DFT results

[r²SCAN-D4//ωB97X-D3(BJ)] gas-phase ion-pair formation e⁻ + TiCl3(SMe) → TiCl2(SMe)⁺ (rearranged) + Cl⁻ + e⁻ (remark: not checked against measurements): thermochemical threshold at 0 K = 8.61 eV
[transition-state theory on r²SCAN+rVV10 (no better than guessing on published processes)] clean W(110) vs. a-Si3N4, σ(NH2) = 4.3 nm⁻², σ(NH) = 4.3 nm⁻², initial uptake of bis(diethylamino)silane with no inhibitor, precursor partial pressure 10 Pa (remark: this method missed its lab check on sticking probabilities; first steps on ideal surfaces, not a film's selectivity; one patch of a glass that a learned potential made; the slab has a lower form; this approach missed its lab check on selectivity; uptake on W(110) may be too high): log10 of the uptake selectivity for W(110) over Si3N4 (ratio of rates) at 150 °C = 13.0, log10 of the uptake selectivity for W(110) over Si3N4 (ratio of rates) at 250 °C = 11.9, log10 of the uptake selectivity for W(110) over Si3N4 (ratio of rates) at 350 °C = 11.2